crystal	symmetry	method	result
LaMg₂Ru	Pnma	r2SCAN	average Bader volume of La 27.0 Å^3; average Bader volume of Mg 9.7 Å^3; average Bader volume of Ru 47.7 Å^3
Sr₆PdBi₂	P6̄2m	r²SCAN+rVV10	net spin magnetic moment including spin–orbit interaction 0.57 μB per formula unit
Sr₂Ga₇Si	P4̄m2	r2SCAN	ΔHf -0.41 eV per atom
Zr3GaC	Cmcm	r2SCAN	elastic constant C11 269 GPa; elastic constant C12 95.4 GPa; elastic constant C13 76.2 GPa; elastic constant C22 204 GPa; elastic constant C23 83.8 GPa; elastic constant C33 286 GPa